Calculated properties

Formula; Symmetry; System; lab value; Method; Remark; Result
monoclinic Na2Zn(PO4)(OH); P2_1/c, No. 14; start: r²SCAN; -; GW (G0W0 from r2SCAN); -; calculated bandgap 7.25 eV
rhombohedral Cs6PdSn2; R-3m, No. 166; without spin polarization; -; DFT (r2SCAN); -; ΔEf -0.13 eV atom⁻¹
rhombohedral Y2TeS; R3m, No. 160; -; -; DFT (r2SCAN); -; "elongation of the Wulff shape 1.01; particle flatness (Wulff model) 1; relative area of the most exposed facet family in the Wulff construction 56 %; average surface energy γ_avg of the Wulff particle 0.823 J/m2; formation energy ΔEf for a 5 nm crystallite -1.763 eV atom⁻¹; equilibrium morphology sphericity 0.92"
InSi3Bi; P21/m; -; -; r2SCAN+rVV10; -; ΔEf 0.40 eV atom⁻¹
cubic double perovskite Pb2MgWO6; -; -; -; hybrid DFT (HSE06); -; calculated Eg (direct) 3.83 eV
Ti2MnFe3; P63/mmc; -; -; DFT (r2SCAN); -; bulk modulus B 124 GPa
cubic InGa7Sb8; F-43m, No. 216; -; -; r2SCAN+rVV10; -; "density 5.61 g cm⁻³; ΔE vs. competing phases 10 meV per atom; cohesion energy 3.08 eV atom⁻¹"
orthorhombic SrZn2; Imma, No. 74; -; -; RPBE; relaxed again to a volume 10% larger than its try's; RPBE ΔE_ads(*C) 3.11 eV
orthorhombic CaZn2F6; Pnma, No. 62; -; -; hybrid DFT (HSE06); -; calculated Eg (direct) 6.95 eV
trigonal BaMg2P2; P-3m1, No. 164; -; -; r2SCAN+rVV10; -; bulk modulus B 56 GPa
Ca4LaTe5; R-3m; -; -; r2SCAN+rVV10; -; "shear modulus μ 28 GPa; Young's modulus of elasticity 69 GPa"
wurtzite AlAs(21-30) slab; P6_3mc, No. 186; -; -; r2SCAN+rVV10; -; γ_surf 0.91 J/m2
Hf15PtC8N8; P1; (01-1) surface; -; DFT (PBEsol); -; γ_surf 2.38 J/m2
cubic Nb3V; Fm-3m, No. 225; -; -; DFT (r2SCAN); -; net magnetic moment μ 0.00 μ_B/atom
Sc2Zr5O13; R3; -; -; DFT (r2SCAN); -; calculated bandgap 4.31 eV
rhombohedral Li4Sn3Se8; R-3m, No. 166; -; -; DD-r2SCANH with spin-orbit coupling; -; bandgap difference (lowest direct − fundamental, DD-r2SCANH) 0.05 eV
trigonal PdPt2Te6; P-31m, No. 162; -; -; r2SCAN+rVV10; -; "shear modulus μ 33 GPa; Young's modulus of elasticity 84 GPa"
ThSiO4; I41/amd; -; -; DD-r2SCANH with spin-orbit coupling; -; bandgap difference (lowest direct − fundamental, DD-r2SCANH) 0.12 eV
monoclinic CaBi2O4(1 0 -1) slab; C2/c, No. 15; -; -; DFT (r2SCAN); -; ionisation energy 5.19 eV
rhombohedral ThNI; R-3m, No. 166; -; -; hybrid DFT (HSE06); -; calculated Eg (direct) 2.88 eV
YSbSe3; Pnma; -; -; r2SCAN+rVV10; -; "density 5.21 g cm⁻³; ΔE vs. competing phases 29 meV per atom; cohesion energy 4.26 eV atom⁻¹"
hexagonal Mg3Pt3Zn2; P6_3/mcm, No. 193; -; -; DFT (r2SCAN); -; "density 10.00 g cm⁻³; ΔE vs. competing phases 78 meV per atom; cohesion energy 3.80 eV atom⁻¹; electronic DOS g(EF) 0.31 per eV per atom"
tetragonal Pb2OF2(1 1 0) slab; P4_2/nmc, No. 137; -; -; DFT (r2SCAN); -; "electron affinity at the semilocal level 3.05 eV; ionization energy (IE) calculated with a semilocal XC functional 6.44 eV"
trigonal PrRhI; P-3m1, No. 164; -; -; r2SCAN+D4; -; ΔEf -1.14 eV atom⁻¹
cubic Ti6Al2C; Fm-3m, No. 225; -; -; OFR2; -; average volume per atom 15.6 Å³/atom
tetragonal In2GeSe; I-42d, No. 122; -; -; r2SCANh; -; calculated bandgap 0.61 eV
monoclinic Cu2MnTe3(1 0 -1) slab; P2_1/m, No. 11; -; -; r2SCAN+rVV10; -; workfunction 5.01 eV
orthorhombic NbMoBN(1 1 1) slab; Cmcm, No. 63; -; -; DFT (r2SCAN); -; γ_surf 2.12 J/m2
tetragonal Sm2PbO(0 0 1) slab; P4/nmm, No. 129; -; -; DFT (r2SCAN); -; workfunction 3.59 eV
BaSi2O2N2; Pbcn; -; BaSi2O2N2 (phase not stated): band gap 6.6 eV; hybrid DFT (HSE06); -; "calculated Eg (direct) 4.46 eV; calculated band gap including spin-orbit coupling 4.47 eV"
orthorhombic Sc3ZrN4(2 0 1) slab; Cmmm, No. 65; -; -; RPBE; on (201), next to N and Zr; "RPBE energy barrier for dissociative chemisorption of H2(g) 0.719 eV; H2 dissociation TS energy (RPBE) 0.72 eV; dissociative chemisorption energy of H2 with fragments on neighbouring sites at the RPBE level 0.50 eV"
orthorhombic YFeGa; Imma, No. 74; -; -; DFT (r2SCAN); -; average volume per atom 18.1 Å³/atom